Simulation summary

harmonic transition-state theory on rev-vdW-DF2 predicts that Mo(NH)Cl(ad) → Mo(NH)(ad) + Cl(ad) on β-Mo₂N(001) (Mo/N-terminated) (remark: this method missed its lab check on barriers; the program warned about an electronic state) has a log₁₀(k_−1/s⁻¹), reverse step, per site with θ = 1 for each reacting adsorbate, T = 300 °C of 10.8.
DFT-r2SCAN gives the sodium–carbon complex (Naᵢ–C_O) in alpha-quartz SiO₂ (P3₂21) (charge -1, C1 symmetry, atom: the defect's C, with 3 Si as neighbours) an on-site force constant along the stiffest axis (all other atoms fixed) of 48.2 eV/Å², an on-site IFC (intermediate axis, other atoms fixed) of 41.2 eV/Å² and a smallest eigenvalue of the on-site force-constant matrix with all other atoms held fixed of 6.92 eV/Å².
HSE06 on r2SCAN geometries gives an O atom (neighbours Ga at 1.83 Å (which has 5 O), In at 2.09 Å (5 O), In at 2.10 Å (5 O); 3.17 Å from the defect) at an O vacancy holding one H (charge +1; as H on metal; the missing O was bonded to 4 In; nearest metals In at 2.0 Å, In at 2.3 Å, In at 2.4 Å, In at 2.4 Å and In at 3.4 Å) in amorphous In-Ga-Zn-O (In:Ga:Zn = 3:1:2) (remark: such values missed their lab check; a learned potential made the glass; the structure isn't a minimum in HSE06; includes a lasting rearrangement of the glass) an oxygen-17 quadrupolar coupling C_Q of 4.59 MHz and an electric-field-gradient (EFG) asymmetry η of 0.08.
rev-vdW-DF2 predicts that the reaction Al(N(CH3)2)(EtCp)* → Al(N(CH3)2)* + (EtCp)* on Al/Ir-terminated IrAl(110) (remark: this method puts whole depositions too far uphill) has a ΔEr (each adsorbed species calculated separately) of -0.07 eV.
r2SCAN + T-matrix and Boltzmann transport predicts that Sb on B's site in zinc-blende BP (F-43m) (charge +1, 1 unpaired electron, no free-carrier scattering, 1e20 defects/cm³) (remark: this method missed its lab check on dopants that give free carriers; leaves out scattering by the defect's spin or reorientation) has a phonon heat conductivity at a temperature of 200 K of 179 W/(m·K), a phonon heat conductivity at a temperature of 400 K of 108 W/(m·K) and a phonon heat conductivity at a temperature of 600 K of 83.1 W/(m·K).
DFT-r2SCAN predicts that Re₄YSi₂ (P4₂/mnm) (r2SCAN lattice parameters and atomic positions) has a Fermi velocity averaged over the Fermi surface of 4.52 ×10⁵ m/s.
DFT-r2SCAN gives an interstitial titanium atom (Tiᵢ) in Si (spin magnetic moments of 2 and 3 μB in charge states +2 and +1, respectively) (remark: one charge would lose its carrier to a band; this level is far from its measurements) a generalized coordinate change ΔQ, charge states +2/+1 of 0.79 amu^½ Å and a largest atomic displacement between the +2 and +1 charge states of 0.06 Å.
DFT-r2SCAN gives the hydrogen–phosphorus complex (Hᵢ–P_Si) in β-Si₃N₄ (total magnetic moment 0 μB for q = +2 and 1 μB for q = +1, metastable configuration at q = +2) (remark: it has rearranged away from the named sites; one charge is never the lowest (negative U); the pair isn't bound at some charges) a generalized coordinate change ΔQ, charge states +2/+1 of 1.90 amu^½ Å and a largest atomic displacement between the +2 and +1 charge states of 1.16 Å.
collision-limit rate theory on CCSD(T)//ωB97X-D3(BJ) gives the gas-phase protolysis CuI + N2H4 → Cu(NH2NH) + HI (remark: the same calculation in ωB97M-V missed its lab check on rates; no saddle was found, and the real rate may be far lower; the pair may be trapped as a complex) a base-10 logarithm of an upper limit to the limiting high-pressure rate constant k∞ in cm³ molecule⁻¹ s⁻¹ at 100 °C of -34.7, a base-10 logarithm of an upper limit to the limiting high-pressure rate constant k∞ in cm³ molecule⁻¹ s⁻¹ at 200 °C of -29.2, a base-10 logarithm of an upper limit to the limiting high-pressure rate constant k∞ in cm³ molecule⁻¹ s⁻¹ at 300 °C of -25.6 and a base-10 logarithm of an upper limit to the limiting high-pressure rate constant k∞ in cm³ molecule⁻¹ s⁻¹ at 400 °C of -23.1.
r2SCAN+rVV10 gives a 4-layer MoSe₂ slab in the AbA-BcB-CaC-AcA configuration (bottom-up stacking notation, uppercase anions) (remark: not checked against measurements) a V_2 − V_1 (mean electrostatic potential at each layer's atoms, layers numbered from the bottom) of -40.6 mV, an electron transfer into layer 2 from the underlying layer 1 of 1.41 ×10¹² cm⁻², a V_3 − V_2 (mean electrostatic potential at each layer's atoms, layers numbered from the bottom) of -49.1 mV, an electron transfer into layer 3 from the underlying layer 2 of 1.51 ×10¹² cm⁻², a V_4 − V_3 (mean electrostatic potential at each layer's atoms, layers numbered from the bottom) of -8.7 mV and an electron transfer into layer 4 from the underlying layer 3 of 0.08 ×10¹² cm⁻².
optB88-vdW//rev-vdW-DF2 gives the reaction Mo(CH2CHCH2)Cp(CO)2* → MoCp(CO)2* + CH2CHCH2* on Mo(110) precovered with 4.6 H per nm² (lateral cell area: 1.75 nm²) (remark: the same calculation in rev-vdW-DF2 missed its lab check on clean surfaces' barriers; a bond is so stretched that an adsorbate may be little more than its pieces; an adsorbed state may be short-lived; only an estimate, as no saddle converged) an ETS − EIS, with the adsorbed reactant as initial state of 0.09 eV.
LDA on r2SCAN+rVV10 geometries predicts that the short-circuited WN(0001)/Pca2_1-HfO₂(111)/WN(0001) heterostructure with each electrode terminated by its W plane (6 cation layers, mismatch taken up by straining the NiAs-type WN, abrupt interfaces, no domain walls, P = 0 taken at cubic fluorite) (remark: not checked against measurements; the electrode is strained by up to 5.0%) has a normal component of the electric field within the film (negative if directed against the polarisation) of 4.4 MV/cm.
r2SCAN+rVV10 gives an S atom (in CH3S; bonded to C, and to 2 Si of the surface) of reacted MeSH (split into CH3S (on Si) and H (on Si)) on bare NiSi(010), in the setting Pnma, whose b is the shortest axis (coverage 0.89 per nm²) (remark: the thin slab distorts; the surface is metastable, as it has a lower form; other products may be lower) a S-C bond distance of 1.82 Å, a distance from S to the nearest surface Si atom of 2.29 Å, a S-Si bond length to surface (max) of 2.33 Å and a z − z(top heavy atom of the adsorbate-free surface) of 1.6 Å.
HSE06 on r2SCAN geometries gives a Ga atom (bonded to 4 O; 3.57 Å from the defect) at an O vacancy holding one H (charge -1; as H on metal; the missing O was bonded to 2 In and 1 Zn; nearest metals Zn at 1.4 Å, Ga at 1.5 Å, In at 2.4 Å, Zn at 2.9 Å and Zn at 3.5 Å) in amorphous InGaZnO4 (cooled at 3 K/ps) (remark: such values missed their lab check; a learned potential made the glass; metals trap two of the electrons, and in HSE06 such forms are almost never as stable as charge +1) a ⁷¹Ga C_Q of -29.9 MHz.
B3LYP-D4/C-PCM gives the second intermediate in the aqueous cleavage of the Si-H bond of SiH2F-H by water (3 further explicit waters, in pure water, associative path; at this point: adduct) a d(Si–H) for the bond to the leaving group of 1.491 Å, a Si-O bond length (entering group) of 1.871 Å and a ∠(new ligand–central atom–leaving group) of 91 degrees.
rev-vdW-DF2 gives Ti(N(CH3)2)2Cl2 adsorbed on Al-terminated γ-TiAl(110) an adsorption-induced change in zero-point energy of 0.09 eV, a Bader net charge Q_ads of -1.71 e, an adsorbate-induced work function change, one adsorbate per 1.37 nm² of -0.29 eV and a highest unscaled harmonic adsorbate frequency ω_max of 3027 1/cm.